trigonal PbSnGe2Te6 (space group P312), -1% isotropic strain within the (0001) plane; HSE12s+SOC; density of states within about 0.2 eV of the Fermi energy: 0.247 states/eV per atom
monoclinic Ti2SnS6 (space group C2/m); revTPSS (remark: doubtful); directional harmonic mean hole mass ⟨1/mh*⟩⁻¹: 0.501 m_0
Nb2WVC4 (space group Cm); PET-OMat-S (machine-learned potential); shear modulus (VRH average): 150.6 GPa; Young's modulus E in the Hill approximation: 386.7 GPa; Poisson's ratio from the Hill-averaged bulk and shear moduli: 0.284; longitudinal wave velocity of the polycrystalline aggregate: 7.461 km s⁻¹; transverse acoustic velocity vT in polycrystalline form: 4.097 km s⁻¹; θD from the mean sound velocity: 614.3 K
hexagonal SnCoMg2 (space group P6_3/mmc); PBEsol; lattice parameter a: 4.383 angstrom; cell length c: 8.587 angstrom; D_calc: 5.261 g/cm^3; average distance from each atom to its closest neighbor: 2.663 angstrom
monoclinic In2AuAgZr8 (space group C2/m); r²SCAN; density of states within about 0.4 eV of the Fermi energy: 0.862 states/eV per atom; largest normal-mode wavenumber at the simulation cell's Brillouin-zone center: 215.4 cm-1; ΔH_mix relative to Zr4AgIn (Cmmm) and Zr4AuIn (Cmmm): 0.487 meV/atom
trigonal Mo4S3SeTe4 (space group P3m1), +1.6% biaxial (0001) strain at constant perpendicular cell length; r²SCAN+rVV10; lowest q = 0 optical phonon frequency ν_opt (minus sign if imaginary): 14.64 cm-1
Ir4NbV3 (space group I4/mmm); optPBE-vdW; density of states within about 0.2 eV of the Fermi energy: 1.102 states/eV per atom
hcp Ti, sheared by +4.5% between the [11-20] and [1-100] axes; HSE06 (remark: without LO-TO splitting); top zone-centre optical mode: 183 cm-1
Al5As2Sb3 (space group I-4m2); PET-OMAD-S (machine-learned potential); bulk elastic modulus: 55 GPa
orthorhombic AlInAsP (space group P222_1); PET-MAD-S 1.6 (machine-learned potential); E_f: -0.50 eV per atom
monoclinic Nb2Ba2O7 (space group C2/m); LDA; E_f: -3.20 eV per atom
orthorhombic ZnHg3SeTe3 (space group Pmm2), +1.6% isotropic strain within the (001) plane; LDA; calculated band gap: 0.00 eV